First-principles data

DD-r2SCAN predicts that interstitial oxygen paired with a magnesium-for-silicon substitution in β-Si3N4 (minimum-energy configuration at every charge state) (remark: not checked against measurements) has a charge-state -2 relaxation volume, Fermi level pinned to the valence band edge of 10.9 Å³, a relaxation volume ΔV_rel of the -2 charge state, Fermi energy at the conduction band edge of 6.4 Å³, a strain derivative of the defect formation energy, dE_f/dε, for biaxial tension in the (001) plane, q = -2, EF at the VBM of -168 meV/%, a rate of change of the formation energy with uniaxial-stress tensile strain along [100], q = -2, Fermi energy at the valence band edge, lowest value over orientations of -137 meV/% and a max. dE_f/dε over orientations (uniaxial stress ∥ [100], tensile ε > 0, q = -2, EF = E_VBM) of 34 meV/%. PBE0-D3(BJ) gives gaseous PHCl2 a r(P-H) between the central atom and the ligand of 1.421 Å, a r(P-Cl) between the central atom and the ligand of 2.052 Å, a q_IAO of the central P of 0.51 e and a QTAIM charge on the central P of 1.64 e. optB88-vdW//r2SCAN+rVV10 predicts that the reaction Ru(dmbd)(CO)3 → Ru(dmbd)(CO)2* + CO* (Ru(dmbd)(CO)3 = tricarbonyl(2,3-dimethylbutadiene)ruthenium) at a full inhibitor layer of acetylacetone (enol) (bound by Hacac → C5H7O2* + ½ H2; 2.5 per nm²), less one molecule per cell, on clean Ru(0001) (lateral cell area: 1.57 nm²) (remark: not checked against measurements) has a reaction energy from the separated reactants to the adsorbed products of -2.63 eV. DD-r2SCAN gives Si on Zr's site in monoclinic ZrO2 (P21/c) (net spin 0 μB at charge 0 and 1 μB at charge -1, in a metastable form at charge -1) an acceptor ionization energy (-/0) of 5.59 eV and a (-/0) defect level below the bottom of the conduction band of 0.42 eV. ωB97X-D3(BJ) predicts that gaseous TaH2F3⁻ (doublet, anion of: trifluorodihydridotantalum) has a centre-to-ligand Ta–H distance of 1.808 Å, a shortest centre–ligand Ta–F bond distance of 1.915 Å, a max. central atom-ligand distance d(Ta-F) of 1.987 Å, a smallest fluorine–tantalum–fluorine angle of 87 °, a largest F–Ta–F bond angle of 174 ° and a smallest F–Ta–H bond angle of 92 °. r2SCAN-D4//ωB97X-D3(BJ) predicts that gaseous SbF2 (name: antimony difluoride) (remark: not checked against measurements) has a VIE of 8.78 eV, an adiabatic ionisation energy of 8.70 eV, an electron affinity at the fixed neutral geometry of 1.11 eV, an adiabatic electron affinity EA_ad of 1.27 eV and a vertical detachment energy of the anion of 1.37 eV. optB88-vdW//rev-vdW-DF2 predicts that the reaction Rh(MeCp)(chd)(g) + 9/4 (CH3)3CNH2(g) → Rh(s) + 75/8 C2H4(g) + 9/4 HCN(g) (chd: 1,3-cyclohexadiene) (remark: this method missed its lab check, putting depositions too far uphill) has a reaction energy without zero-point or thermal corrections of 9.73 eV, a reaction free energy ΔG(T = 200 °C, pi = 1 bar for each gas) of 2.15 eV, a reaction free energy ΔG(T = 300 °C, pi = 1 bar for each gas) of 0.75 eV and a reaction free energy ΔG(T = 400 °C, pi = 1 bar for each gas) of -0.63 eV. r2SCAN+rVV10 predicts that wurtzite Al0.83Sc0.17N doped with O (6.25% of anion sites), charge-compensated by cation vacancies (2.08% of cation sites) (0 GPa, Al39Sc8N45O3 quasirandom supercell, single configuration) has a V/N_cation of 21.82 Å³, a ratio of lattice constants c/a of 1.564 and a ⟨u⟩ of 0.3888. r2SCAN+rVV10 gives N2/NH-terminated TiN(111), NH filling the next N layer (not dissociated, surface concentration 1.08E14 cm-2) (remark: an idealized termination) a shortest nonbonded N···H distance between adsorbate N and surface H of 2.56 Å and a maximum change in N–N bond length upon adsorption of 0.002 Å. PBEsol + Landauer transport predicts that the CsCl-type RhAl(110) / C11b WSi2(110) junction (layers listed bottom to top, 11:8 commensurate supercell, up to 2.1% strain, close-packed directions misaligned by 13° between successive crystals) (remark: the same calculation in r2SCAN missed its lab check on sharp joins of pure metals; an idealized interface; sensitive to the cell, as the crystal has few channels) has a resistance-area product of 14.8 fΩ m², an average interface reflection coefficient for electrons coming from the RhAl below of 88.1 %, an averaged electron reflection probability from the overlying WSi2 side of 62.1 % and an area-normalized Landauer conductance of 0.05073 ×10¹⁵ S/m². rev-vdW-DF2//r2SCAN+rVV10 predicts that the reaction O-H* + HfCl4 → O-HfCl3* + HCl at a full inhibitor layer of acetylacetone (enol) (bound by Hacac + OH* → C5H7O2* + H2O; 2.8 per nm²) on native oxide of Co metal (wurtzite CoO(0001) model, 5.7 bridging OH groups per nm²) (lateral cell area: 1.40 nm²) (remark: not checked against measurements; this method nearly closes the oxide's gap) has an E(separated products) − E(separated reactants) of -0.94 eV. r2SCAN+rVV10 gives the clean Mo(110) surface after uptake of 7.2 H atoms/nm² (lateral cell area of 0.84 nm²) (remark: from a provisional projection) a mean ICOHP per H–Mo bond, added H with 3 Mo neighbours of -1.58 eV and an ICOBI bond index of the H–Mo bonds, averaged over added H with Mo coordination number 3 of 0.23. r²SCAN predicts that a silicon vacancy defect paired with a carbon-for-silicon substitution in quartz (SiO2) (P3221, No. 154) (charge -4, C1 symmetry, local vibrational mode: the highest of 2, mainly a stretch of O-C) (remark: the structure may be metastable in r2SCAN) has a fractional contribution of the defect's carbon atom to the kinetic energy of the mode of 0.65, a mode kinetic energy fraction on O at 1.20 Å from the defect's C of 0.34 and a tilt of the defect C atom's oscillation direction away from the c-axis of 62 °. r²SCAN gives an oxygen vacancy defect paired with a lithium-for-zinc substitution in InGaZnO4 (P2/m, No. 10) (Ga and Zn ordered in rows, charge -1, on the O site with 1 Zn at 1.98 Å and 3 In at 2.15 to 2.17 Å, atom: In with 5 O at 2.22 to 2.27 Å, 2.0 Å from the defect) (remark: the vacancy's electrons may be shared out unevenly) a ground-state partial charge on indium from Bader analysis of 1.47 e and a Δq_Bader(In) relative to the pristine bulk of -0.47 e. ωB97M-V//ωB97X-D3(BJ) predicts that gaseous CrO2F (name: fluorodioxochromium) (remark: not checked against measurements; unsure, as CCSD(T) disagrees; the double hybrid and the other functionals disagree) has a VIE of 11.54 eV and an adiabatic ionisation energy of 11.20 eV. LAK on r2SCAN geometries predicts that 1.85 at.% Al-substituted Si (Fd-3m, impurity density 9.2×10²⁰ cm⁻³) (periodically repeated neutral dopants, lattice constants fixed at the undoped r2SCAN values, no SOC) (remark: the same calculation in HSE06 missed its lab check) has a computed band gap change of the undoped host at the same hole concentration in a jellium background of 0.019 eV, an optical mass of the pristine host at the same hole density with compensating jellium of 0.389 m0 and an unscreened Drude plasma frequency of the pure host with equivalent jellium-compensated hole doping of 1.80 eV.